Simulation summary

* CaCuIn2 [Cmcm], r2SCAN structure, axes a < c < b: HSE06 + Boltzmann transport with a constant relaxation time (remark: the same calculation in r2SCAN missed its lab check on Hall coefficients for a constant mean free path) ordinary Hall coefficient R_0 at 295 K in a weak field parallel to a (negative for electron-like carriers) -2.58 ×10⁻¹⁰ m³/C, 295 K ordinary Hall coeff. (low field, B along b, − for electrons, + for holes) 4.92 ×10⁻¹⁰ m³/C, ordinary Hall coefficient R_0 in the low-field limit (T = 295 K, H ∥ c, negative for electrons) 4.10 ×10⁻¹⁰ m³/C, direction-averaged ordinary low-field Hall coefficient R_H at 295 K (negative for electrons) 2.15 ×10⁻¹⁰ m³/C
* rutile cell of 8 TiO₂ formula units with 1 Ti replaced with Al and 1 H inserted interstitially, lowest arrangement found, (110) film at +2% biaxial strain, space group P1, the ideal rutile cell's axes a ≤ b: DFT-PBEsol (remark: not checked against measurements; the cell is polar, so this may be a frozen ferroelectric's response; undoped rutile TiO2 comes out much too soft; includes local shifts around the defects) ionic polarisation using formal charges 20.1 μC cm⁻²
* electron-impact ion-pair formation from gas-phase C₂F₃I giving CF₂CI⁺ and F⁻, parent molecule: trifluoroiodoethylene: ωB97M-V//ωB97X-D3(BJ) (remark: not checked against measurements) 0 K thermochemical threshold energy 10.43 eV
* amorphous In-Ga-Zn-O (In:Ga:Zn = 1:1:4), Zn atom (bonded to 4 O; 3.54 Å from the defect) at an O vacancy (charge +2; the missing O was bonded to 2 In, 1 Ga and 1 Zn; nearest metals In at 1.9 Å, Zn at 2.0 Å, Ga at 2.4 Å, In at 2.6 Å and Zn at 3.2 Å): DFT-r2SCAN (remark: such values missed their lab check; a learned potential made the glass) nuclear quadrupole coupling constant C_Q of ⁶⁷Zn -21.3 MHz, EFG asymmetry parameter η 0.51
* reaction in which aqueous H₂O₂ oxidizes the silicon–silicon bond of the SiH₂(OH)-Si(GeH₃)₃ cluster model for SiGe, 3 further explicit waters, etchant at 1 mol/L, multistep oxidation: PBE0-D3(BJ)/SMD//B3LYP-D4 (remark: this method missed its lab check; the change with temperature is unreliable) base-10 logarithm of the per-bond Eyring rate in s⁻¹ at 80 °C and an etchant concentration of 1 mol L⁻¹ -1.4
* α-cristobalite SiO2(101) with 4.9 single silanols per nm², reaction O-AlEt2* + NH3 → O-AlEt(NH2)* + C2H6 (co-reactant's ligand exchange; following O-H* + AlEt3 → O-AlEt2* + C2H6; the grafted Al is bonded to one O and one OH of the surface), 1.63 nm² cell: RPBE//r2SCAN+rVV10 (remark: not checked against measurements) adsorption energy before reaction (negative if bound) -0.83 eV, reaction energy ΔE, separated reactants → separated products -0.97 eV, E(separated products, best site found) − E(separated reactants) -1.36 eV, product-complex energy relative to the separated reactants (products adsorbed, not yet desorbed) -0.66 eV, energy needed to release the adsorbed product into the gas phase -0.31 eV
* polar o-Hf₀.₅Zr₀.₅O₂ with 6.25% of the cations replaced by Ga and 1.56% of the O sites left vacant as compensation, stress-free, one quasi-random Hf15Zr15Ga2O63 cell, uniform polarization reversal with the polar and spacer layers swapping roles: DFT-PBEsol (remark: the same calculation in r2SCAN+rVV10 missed its lab check; real films switch at far lower fields) homogeneous-switching coercive field from the path's steepest slope, forward 8.0 MV/cm, intrinsic coercive field from max. dE/dP along the path, backward switching 6.5 MV/cm
* ZrBr [R-3m], r2SCAN structure: PBEsol + Boltzmann transport with a constant relaxation time (remark: the same calculation in r2SCAN missed its lab check on Hall coefficients for a constant mean free path; without dispersion, so weakly bound layers or chains may lie too far apart; its Fermi surface is small, so slight doping could change this greatly; it has a gap, or nearly one, in some functional, so may be no metal; the mean Hall coefficient's sign depends on the scattering that is assumed; so anisotropic that a polycrystal's value can lie far from the mean; numerically unsure, as it hardly conducts in one direction) ordinary Hall coefficient R_0 at 295 K in a weak field parallel to a (negative for electron-like carriers) -45.1 ×10⁻¹⁰ m³/C, ordinary Hall coefficient R_0 in the low-field limit (T = 295 K, H ∥ c, negative for electrons) 126 ×10⁻¹⁰ m³/C, direction-averaged ordinary low-field Hall coefficient R_H at 295 K (negative for electrons) 12.0 ×10⁻¹⁰ m³/C
* reaction chain-C6* → CCCC* + C2* on Si-terminated PtSi(011) (axes b < a < c), chain-C6: a chain of bare carbon atoms: harmonic transition-state theory on rev-vdW-DF2 (remark: this method missed its lab check on barriers) log10 of the forward rate coefficient in s⁻¹ at 200 °C -8.0, log10 of the forward rate coefficient in s⁻¹ at 300 °C -4.4, log10 of the forward rate coefficient in s⁻¹ at 400 °C -1.9, log10 of the reverse rate constant in s⁻¹ at 300 °C, per site at unit coverages 3.4
* a single Mo adatom on Ru(0001) with Ag in a quarter of its top layer: DFT-PBEsol (remark: the added element's arrangement is assumed) shortest adatom–Ru bond length at the saddle point of the hop with the lowest activation energy 2.11 Å, adatom z coordinate at the saddle point of the easiest hop, with the clean surface's topmost atom at z = 0 1.45 Å, Bader charge at the saddle point of the lowest-barrier hop 0.50 e, absolute Hirshfeld spin moment of the adatom at the saddle point of the easiest hop 0.00 μ_B
* amorphous In2O3, In atom (bonded to 6 O; 3.54 Å from the defect) at interstitial H (charge +1; as a hydroxyl; nearest metals In at 2.6 Å, In at 2.6 Å, In at 2.6 Å, In at 3.1 Å and In at 3.5 Å): DFT-r2SCAN (remark: such values missed their lab check, which had only other elements; a learned potential made the glass) nuclear quadrupole interaction constant C_Q(¹¹⁵In) 136 MHz, EFG asymmetry parameter η 0.58
* the gas-phase dissociation MoCl5(OMe2) → MoCl4(OMe2) + Cl: ωB97M-V//ωB97X-D3(BJ) (remark: not checked against measurements) BDE at 0 K 1.58 eV
* clean m-HfO₂(1̄11), C atom (bonded to 2 H, N and C, and to Hf of the surface) of intact adsorbed Hf(NEtMe)4, coverage 0.76 per nm²: r2SCAN ΔSCF on r2SCAN+rVV10 geometries (remark: its lab check passed, but had no case like this) C 1s core ionization energy (relative to the vacuum level of the surface with no adsorbate, calibrated using one experimental peak) 290.89 eV
* Mo(CO)₂ + Cl⁺ + 2e⁻ channel in the electron ionization of gas-phase MoCl(CO)₂: ωB97M-V//ωB97X-D3(BJ) (remark: not checked against measurements; a ground state's spin is unsure) 0 K thermochemical threshold energy 17.45 eV
* hydroxylated m-ZrO₂(1̄11) with 4.5 bridging OH groups per nm², reaction O-Hf(NEtMe)3* + H2O → O-Hf(NEtMe)2(OH)* + HNEtMe (co-reactant's ligand exchange; following O-H* + Hf(NEtMe)4 → O-Hf(NEtMe)3* + HNEtMe; the grafted Hf is bonded to two O of the surface), 1.33 nm² cell: transition-state theory on rev-vdW-DF2//r2SCAN+rVV10 (remark: r2SCAN+rVV10 missed its lab check on barriers; a higher saddle may lie on the way; the barrier may be largely the molecule's release from another site) base-10 logarithm of the per-site rate (s⁻¹, per free site) of barrier crossing from the gas at 1 Torr and 300 °C 2.4, base-10 logarithm of the per-site rate (s⁻¹, per free site) of barrier crossing from the gas at 1 Torr and 400 °C 2.3, log₁₀ of the first-order rate constant for reaction from the adsorbed state, in s⁻¹, at 100 °C -0.3, log₁₀ of the first-order rate constant for reaction from the adsorbed state, in s⁻¹, at 200 °C 2.5, log₁₀ of the first-order rate constant for reaction from the adsorbed state, in s⁻¹, at 300 °C 4.3, log₁₀ of the first-order rate constant for reaction from the adsorbed state, in s⁻¹, at 400 °C 5.6
* MoF₄(NCO) + F⁺ + 2e⁻ channel in the electron ionization of gas-phase MoF₅(NCO): r2SCAN-D4//ωB97X-D3(BJ) (remark: not checked against measurements) 0 K thermochemical threshold energy 21.59 eV